Q: What does r2SCAN give for RuNaCsF6 in P312?
A: The hole effective mass in the ab plane is 39 m0.